Calculated properties

PBE gives β-CsCrI$_{3}$ (space group Pbcn, no. 60) a mass density of 4.45 g/cc and an atomization energy per atom of 2.57 eV/atom.
PBE gives chalcopyrite LiInSe2 (space group I-42d) a mass density of 4.29 g/cc, an E$_{compound}$ − E$_{competing}$ phases of -72 meV/atom and an atomization energy per atom of 3.17 eV/atom. When LiInSe2 (orthorhombic, Pna21) is measured, the density is 4.47 g/cm³.
r2SCAN gives Mg$_{2}$Zr$_{4}$VN$_{8}$ (space group I4/mmm, no. 139) a mass density of 5.44 g/cc, an E$_{compound}$ − E$_{competing}$ phases of 86 meV/atom, an atomization energy per atom of 6.13 eV/atom and a total DOS at the Fermi energy of 0.15 per eV per atom.
r2SCAN gives Rb$_{3}$Mn$_{2}$O$_{8}$ (space group R$\bar{3}$m, no. 166) a mass density of 3.68 g/cc, an E$_{compound}$ − E$_{competing}$ phases of -20 meV/atom, an atomization energy per atom of 4.15 eV/atom and a total DOS at the Fermi energy of 0.51 per eV per atom.
r2SCAN predicts that ZrNiBe$_{2}$ (space group R$\bar{3}$m, no. 166) has a mass density of 5.75 g/cc, an E$_{compound}$ − E$_{competing}$ phases of 60 meV/atom, an atomization energy per atom of 4.80 eV/atom and a total DOS at the Fermi energy of 0.49 per eV per atom.
r2SCAN predicts that Li$_{4}$Mg$_{4}$Ge$_{3}$ (space group P$\bar{3}$m1, no. 164) has a mass density of 2.92 g/cc, an E$_{compound}$ − E$_{competing}$ phases of 12 meV/atom, an atomization energy per atom of 2.62 eV/atom and a total DOS at the Fermi energy of 0.05 per eV per atom.
r²SCAN+U gives Mn$_{5}$O$_{4}$F$_{2}$ (space group C2, no. 5) a mass density of 4.39 g/cc and an E$_{compound}$ − E$_{competing}$ phases of 50 meV/atom.
r2SCAN predicts that Cr$_{5}$Si$_{3}$ (space group I4/mcm, no. 140) (NM calculation) has a mass density of 6.21 g/cc, an atomization energy per atom of 4.06 eV/atom and a total DOS at the Fermi energy of 0.825 per eV per atom. Measurements on Cr5Si3 (I4/mcm) find a density of 5.9 g/cm³ (X-ray).
r2SCAN predicts that SmZn$_{4}$As$_{4}$ (space group P$\bar{3}$m1, no. 164) has a mass density of 6.05 g/cc, an E$_{compound}$ − E$_{competing}$ phases of 30 meV/atom and a total DOS at the Fermi energy of 0.23 per eV per atom.
r²SCAN+U gives Na2UF6 (space group #147) a mass density of 5.75 g/cc. In the lab, Na2UF6 (α, cubic fluorite, Fm-3m) shows a density of 5.08 g/cm³ (X-ray diffraction).
PBE predicts that AgCr2Te4 (space group Fd-3m) has a mass density of 6.31 g/cc, an E$_{compound}$ − E$_{competing}$ phases of -28 meV/atom, an atomization energy per atom of 3.11 eV/atom and a total DOS at the Fermi energy of 0.42 per eV per atom.
r²SCAN+rVV10 predicts that ZrTi2S6 (space group C2/m) has a mass density of 3.42 g/cc, an E$_{compound}$ − E$_{competing}$ phases of 18 meV/atom and an atomization energy per atom of 5.40 eV/atom.
r2SCAN predicts that Ti$_{2}$NbPb (space group P4$_{2}$/mmc, no. 131) has a mass density of 8.71 g/cc, an atomization energy per atom of 4.73 eV/atom and a total DOS at the Fermi energy of 1.05 per eV per atom.
r²SCAN+rVV10 predicts that CdP$_{4}$ (space group P2$_{1}$/c, no. 14) has a mass density of 3.85 g/cc, an E$_{compound}$ − E$_{competing}$ phases of -30 meV/atom and an atomization energy per atom of 3.24 eV/atom. As measured, CdP4 (P21/c) has a density of 3.9 g/cm³ (monoclinic).
r2SCAN predicts that YAsOSe2 (space group C2/c) has a mass density of 5.09 g/cc, an E$_{compound}$ − E$_{competing}$ phases of 4 meV/atom and an atomization energy per atom of 4.75 eV/atom.
r2SCAN predicts that Re$_{6}$OsPd (space group P$\bar{6}$m2, no. 187) has a mass density of 20.19 g/cc, an E$_{compound}$ − E$_{competing}$ phases of 17 meV/atom, an atomization energy per atom of 7.23 eV/atom and a total DOS at the Fermi energy of 0.75 per eV per atom.